First-principles data

- CaMg$_2$Sb$_2$ (calcium magnesium antimonide) in P$\bar{3}$m1, (10$\bar{1}$1)-oriented surface, 7.1-Å-thick slab: r²SCAN ionization energy 5.11 eV
- intermetallic TiAu$_4$ in I4/m: PET-OMat-S (machine-learned potential) V/N 17.3 Å^3/atom